We ran HSE06 on RbCN [R3m] (constrained to the KCN lattice) and found that its electron effective mass is 0.75 m_e.